Relaxed structures from a DFT study of one impact of a neutral 50 eV Ar atom on a rearranged form of amorphous SiO2 with F; incident along the normal, aimed at a point 0.1 Å from the middle of the widest gap between the top atoms, on a line that passes 1.84 Å from F 0.5 Å below the top and 1.56 Å from O 1.2 Å below the top

They can include metastable forms, forms that only their symmetry keeps from distorting, and reference structures, such as a clean host or a free molecule. Many lattices were held, and may come from another functional. Learned potentials proposed many of the starting structures, and made any amorphous part.

A slab after an impact (1 Ar, 12 F, 12 H, 108 O and 58 Si atoms), relaxed in r2SCAN with the first 38 atoms held:
191
Lattice="11.8639 12.0409 0 -12.2324 12.0409 0 0 0 24.7" pbc="T T F"
H -5.553 8.504 2
H 6.495 8.504 2
H 1.397 2.37 2.221
H -0.609 11.547 2.235
H 1.212 14.411 2.221
H -6.341 16.294 2.189
H 5.707 16.294 2.189
H -0.793 23.588 2.235
O 0.269 11.59 2.618
O 0.085 23.631 2.618
O 0.771 2.226 2.933
O 0.587 14.267 2.933
O -4.071 15.686 3.092
O 7.977 15.686 3.092
H -1.415 4.226 3.212
H -1.599 16.267 3.212
Si -5.477 8.685 3.449
Si 6.571 8.685 3.449
Si -5.627 15.999 3.436
Si 6.421 15.999 3.436
O -4.856 10.182 3.744
O 7.192 10.182 3.744
Si -11.461 12.805 3.654
Si 0.587 12.805 3.654
H 2.94 4.14 3.884
H 2.756 16.181 3.884
Si -2.604 3.98 4.027
Si -2.789 16.021 4.027
O -4.499 7.546 4.092
O -6.972 8.57 4.086
O 5.076 8.57 4.086
O -6.291 14.709 4.147
O 5.757 14.709 4.147
O -4.683 19.587 4.092
O -9.996 12.446 4.21
O 2.052 12.446 4.21
O -5.744 17.223 4.481
O 6.304 17.223 4.481
O 8.912 12.258 4.394
O -3.198 12.181 4.571
O -3.104 17.46 4.72
O -0.363 0.842 4.806
O -2.952 5.396 4.782
O -0.596 12.869 4.761
Si 8.015 11.01 4.944
O -2.548 14.718 4.95
O -2.27 2.714 4.951
Si -4.366 6.179 4.968
Si -4.154 10.934 5.018
Si -4.526 18.199 4.956
O 3.754 10.694 5.065
O -8.255 10.706 5.16
Si -2.1 13.19 5.248
Si 9.978 13.209 5.205
Si 2.698 4.193 5.284
Si 4.077 9.137 5.309
Si 2.553 16.252 5.302
O 2.746 8.213 5.388
Si -7.779 9.181 5.381
O 2.232 5.71 5.516
Si -9.023 12.104 5.473
Si 3.031 12.093 5.45
Si -7.057 14.641 5.603
Si 5.004 14.614 5.598
O 2.271 17.807 5.554
O -7.878 13.246 5.671
O 4.181 13.221 5.665
O 2.747 20.349 5.66
O -3.193 9.924 5.871
O 9.145 10.189 5.857
O 3.983 15.821 5.911
O -8.087 15.855 5.901
O 1.546 3.265 5.96
O -5.336 11.45 6.035
O 6.88 11.594 5.993
O 1.374 15.372 6.012
Ar 6.911 8.876 6.19
Si 2.581 6.968 6.429
O -4.547 6.428 6.541
O -4.583 18.33 6.559
Si 2.549 19.018 6.555
O -6.828 8.994 6.717
O -9.924 12.006 6.829
O 2.127 11.985 6.795
O 9.883 13.107 6.833
O -5.977 14.868 6.788
O 6.083 14.854 6.773
O 4.591 9.029 6.876
O -2.09 13.1 6.879
O -0.706 3.35 7.316
O 3.968 6.632 7.265
O -0.869 15.393 7.407
O 3.923 18.764 7.403
Si 0.906 3.315 7.458
O 1.373 7.197 7.492
Si -3.004 9.748 7.478
Si 9.212 9.818 7.46
Si 0.747 15.345 7.517
O 1.278 19.149 7.547
O -3.328 3.278 7.624
Si 6.874 11.618 7.632
O -3.497 15.274 7.63
Si -5.304 11.555 7.666
Si -1.946 2.423 7.763
O -3.079 8.188 7.841
Si -2.106 14.446 7.821
O -3.246 20.281 7.769
Si -4.157 6.998 7.994
Si 4.837 7.823 7.965
Si -7.011 7.937 7.964
O -1.579 10.327 7.959
O -4.664 12.984 8.038
Si -4.924 14.578 7.955
Si 7.11 14.635 7.969
Si -4.331 19.079 7.967
O 7.398 13.051 8.113
O -1.598 22.267 8.083
O -4.27 10.445 8.232
O 7.966 10.565 8.202
O 1.403 2.013 8.266
O 1.363 4.651 8.26
O 5.41 11.345 8.279
Si -10.296 12.528 8.325
Si 1.771 12.481 8.296
O 1.255 14.015 8.271
O 6.379 7.47 8.406
O -6.743 11.436 8.398
O 1.194 16.643 8.378
O -5.59 7.473 8.589
Si 0.911 6.163 8.664
Si 0.744 18.166 8.718
O -0.699 6.265 8.784
O -0.868 18.317 8.789
O 0.567 11.575 8.905
O -3.39 5.966 8.986
O -11.462 11.627 9.005
O -7.873 8.61 9.149
O -3.582 18.17 9.076
O 3.126 12.418 9.194
O -1.748 2.022 9.306
O 4.138 8.269 9.329
Si -0.789 10.782 9.303
O -8.968 12.502 9.253
O -1.95 14.052 9.375
O 6.564 15.044 9.441
Si -0.923 22.854 9.441
O -5.406 14.973 9.453
Si 4.562 11.787 9.616
Si -7.56 11.892 9.743
Si -1.975 6.127 9.767
Si -2.131 18.24 9.803
O 1.63 6.576 10.055
O 1.437 18.594 10.108
O -0.408 9.457 10.155
O -1.798 11.63 10.247
O 10.218 11.675 10.285
O 5.456 12.845 10.441
O -0.495 21.625 10.411
F -1.794 4.814 10.617
O 4.288 10.532 10.6
O -6.696 12.971 10.581
Si -2.415 13.084 10.58
Si 9.665 13.17 10.567
F -1.988 16.893 10.616
Si -7.867 9.043 10.699
O -7.854 10.652 10.745
Si -5.403 13.932 10.71
Si 6.609 13.954 10.664
O -1.973 7.379 10.787
Si 4.198 8.939 10.782
O -4.027 13.066 10.789
O 8.066 13.243 10.828
O -2.051 19.499 10.814
Si -0.936 8.492 11.341
F -6.575 8.469 11.401
Si 1.793 7.25 11.518
O 2.702 20.495 11.451
Si -1.026 20.55 11.5
O 2.864 8.465 11.552
F 5.472 8.454 11.579
Si 1.657 19.271 11.55
F -1.466 1.706 11.838
F -1.771 13.617 11.915
O 0.36 7.804 12.02
F -5.539 14.773 12.032
F 6.257 14.752 11.973
O 0.252 19.799 12.137
F -1.72 9.329 12.418
F 2.316 6.154 12.523
F 2.193 18.181 12.548
F -1.782 21.237 12.694
